Calculated properties

Compound & Symmetry & Theory & Result \\
\hline
monoclinic FePd8Pt2 & C2/m, no. 12 & r²SCAN & atomic volume 14.8 Å³ per atom \\
tetragonal ordered SrNi2Sn1.5Ge0.5 & P-4m2, no. 115 & r²SCAN & orbital-resolved DOS at E_F for Sr 4d (eV⁻¹ per Sr atom) 0.43; orbital-resolved DOS at E_F for Ni 3d (eV⁻¹ per Ni atom) 0.60; orbital-resolved DOS at E_F for Sn 5s (eV⁻¹ per Sn atom) 0.040; orbital-resolved DOS at E_F for Sn 5p (eV⁻¹ per Sn atom) 0.48; orbital-resolved DOS at E_F for Ge 4s (eV⁻¹ per Ge atom) 0.038; orbital-resolved DOS at E_F for Ge 4p (eV⁻¹ per Ge atom) 0.38 \\
monoclinic Pd2Ag & C2/m, no. 12 & r²SCAN & elastic tensor component C44 40.5 GPa; elastic tensor component C55 53.4 GPa; elastic tensor component C66 34.5 GPa; elastic tensor component C15 -19.8 GPa; elastic tensor component C25 10.7 GPa; elastic tensor component C35 8.3 GPa \\
orthorhombic Co3RuGa4 & Pmmm, no. 47 & r²SCAN & formation energy per atom -0.23 eV/atom \\
Cu2NiAl & P4/mmm & r²SCAN & reflectance dip wavelength 580 nm; reflectance R(λ_dip) 50 % \\
orthorhombic Cs2PdI2Cl2 & Pmm2, no. 25 & r2SCAN+SOC & SOC-induced valence-band spin splitting 0.00 meV; VB spin-splitting coefficient α 0.07 eV Å; conduction-electron spin splitting 0.00 meV \\
triclinic C6H12CaO12S2 & P-1, no. 2 & r2SCAN+rVV10 & hole density-of-states effective mass 10 mₑ; N_v at 300 K 8e+20 per cm³; energy offset between the first and second valence bands 0.04 eV \\
tetragonal RuZn & P4/nmm, no. 129 & r²SCAN & 400–700 nm absorption cross section per volume of a sphere in water in the small-particle limit 5.8 μm²/μm³; 700–1350 nm absorption cross section per volume of a sphere in water in the small-particle limit 1.9 μm²/μm³ \\
tetragonal Pd9CuSb2 & P4/mmm, no. 123 & r²SCAN & formation energy per atom -0.28 eV/atom \\
K2PtCl6-type (NH4)2ReBr6 & - & r2SCAN+rVV10 & electron effective mass m* 1.40 mₑ \\
Ca3Zr2SnN6 & C2/m & r²SCAN & elastic tensor component C11 336 GPa; elastic tensor component C12 101 GPa; elastic tensor component C13 73.3 GPa; elastic tensor component C22 336 GPa; elastic tensor component C23 73.5 GPa; elastic tensor component C33 335 GPa \\
orthorhombic Rb6Pd3Br4Cl8 & Amm2, no. 38 & r2SCAN+rVV10 shifted to the HSE06 gap & static refractive index n(0) 1.74; high-frequency dielectric constant 3.04; index of refraction at 589 nm 1.79; optical anisotropy Δn in the long-wavelength limit 0.231; birefringence Δn at 589 nm 0.279; Abbe value 21 \\
C15H6F3NO6S & P-1 & r2SCAN+rVV10 & formation energy per atom -0.48 eV/atom \\
orthorhombic Ta3Nb4Au & Pmmm, no. 47 & r²SCAN & 400–700 nm absorption cross section per volume of a sphere in water in the small-particle limit 15 μm²/μm³; 700–1350 nm absorption cross section per volume of a sphere in water in the small-particle limit 3.6 μm²/μm³ \\
hexagonal Sc6RhSb2 & P-62m, no. 189 & r²SCAN & formation energy per atom -0.83 eV/atom \\
spinel Ni2CoO4 & Fd-3m, no. 227 & r2SCAN+U & total magnetic moment per atom 0.14 Bohr magnetons per atom \\
monoclinic MgAs2S4 & C2/m, no. 12 & r2SCAN+rVV10 & magnitude of C_Q(As) 139 MHz; maximum arsenic nuclear quadrupole resonance (NQR) frequency 69.8 MHz \\
tetragonal Rh4PdAl5 & P4/mmm, no. 123 & r²SCAN & spectral extent of optical hyperbolicity 0.00 eV; interband ε_2 averaged over 800–2500 nm 32 \\
cubic NbMn & Pm-3m, no. 221 & r²SCAN & imaginary dielectric function ε_2 (interband only) at 0.5 eV 5.1; imaginary dielectric function ε_2 (interband only) at 0.75 eV 4.0; imaginary dielectric function ε_2 (interband only) at 1 eV 15; imaginary dielectric function ε_2 (interband only) at 1.25 eV 26; imaginary dielectric function ε_2 (interband only) at 1.5 eV 36; imaginary dielectric function ε_2 (interband only) at 2 eV 50 \\
monoclinic Cr3MoSe8 & Pm, no. 6 & r2SCAN+rVV10 & elastic tensor component C46 -3.1 GPa \\
tetragonal MgVIr2 & P4/mmm, no. 123 & r²SCAN & Re(ε) at 633 nm 3.2; ε_2 at 633 nm 24 \\
orthorhombic Rh2SnP & Pmmn, no. 59 & r²SCAN & product of resistivity and electron mean free path along the least favourable axis 20.5 ×10⁻¹⁶ Ω m² \\
cubic Pb2CrTaO6 & Fm-3m, no. 225 & HSE06 & theoretical direct band gap 3.65 eV; theoretical band gap with SOC 3.30 eV \\
tetragonal silver hexafluoroantimonate (AgSbF6) & P4_2/mcm, no. 132 & r²SCAN & energy offset between the first and second valence bands 0.00 eV \\
Sc2MgHf & P4/mmm & r²SCAN & free-carrier plasma energy without interband screening 2.96 eV; lowest bare plasma energy over all polarisations 1.57 eV; lowest-energy plasmon 13.99 eV; −Re(ε)/Im(ε) at a wavelength of 633 nm 0.14; solar absorptivity of the opaque material 40 %; T_lum (film thickness 10 nm) 28 % \\
tetragonal RaPbZrTiO6 & P4mm, no. 99 & r2SCAN+SOC & SOC-induced valence-band spin splitting 0.00 meV; conduction-electron spin splitting 0.00 meV \\
hexagonal Hf4InC2Se & P-6m2, no. 187 & r²SCAN & N(E_F) 0.16 per eV per atom \\
Sr2LaN2 & R-3m & r2SCAN+rVV10 & T_lum (film thickness 10 nm) 60 %; spectral extent of optical hyperbolicity 0.58 eV; interband ε_2 averaged over 800–2500 nm 1.0 \\
monoclinic Ba2TiTe4 & P2_1/m, no. 11 & HSE06 & theoretical direct band gap 1.85 eV; theoretical band gap with SOC 1.79 eV; theoretical minimum direct band gap with spin-orbit coupling 1.80 eV \\
C7H3OClF2 & P-1 & r2SCAN+rVV10 & magnitude of C_Q(Cl) 59.6 MHz; maximum chlorine nuclear quadrupole resonance (NQR) frequency 30.3 MHz \\
monoclinic Pd5Au7 & C2/m, no. 12 & r²SCAN & number of electrons in occupied 4d states per Pd atom 9.4; band center ε_4d − E_F of occupied Pd states -1.97 eV; number of electrons in occupied 5d states per Au atom 9.7; band center ε_5d − E_F of occupied Au states -3.94 eV \\
Li4NBr & R-3m & HSE06 & theoretical direct band gap 2.93 eV; theoretical band gap with SOC 2.77 eV \\